1. rhombohedral MgTlAs (R-3m): HSE06, intrinsic part, bands filled at 300 K spin Hall conductivity σSH from the HSE06 hybrid functional 11 ħ/e S/cm, σSH (HSE06, spin ∥ spin current) 4 ħ/e S/cm
2. monoclinic tantalum diantimonide (C2/m): HSE06, intrinsic part, bands filled at 300 K spin Hall conductivity σSH from the HSE06 hybrid functional -227 ħ/e S/cm, σSH (HSE06, spin ∥ spin current) 412 ħ/e S/cm
3. rhombohedral YPt3H (R3m): HSE06, intrinsic part, bands filled at 300 K spin Hall conductivity σSH from the HSE06 hybrid functional 49 ħ/e S/cm, σSH (HSE06, spin ∥ spin current) 54 ħ/e S/cm
4. hexagonal NaHgSb (P6_3/mmc): HSE06, intrinsic part, bands filled at 300 K spin Hall conductivity σSH from the HSE06 hybrid functional 308 ħ/e S/cm, σSH (HSE06, spin ∥ spin current) 424 ħ/e S/cm
5. cubic YPtH3 (Pm-3m): HSE06, intrinsic part, bands filled at 300 K spin Hall conductivity σSH from the HSE06 hybrid functional 45 ħ/e S/cm, σSH (HSE06, spin ∥ spin current) 0 ħ/e S/cm
6. hexagonal Li2Pt2CuZn (P-6m2): HSE06, intrinsic part, bands filled at 300 K spin Hall conductivity σSH from the HSE06 hybrid functional 111 ħ/e S/cm, σSH (HSE06, spin ∥ spin current) 182 ħ/e S/cm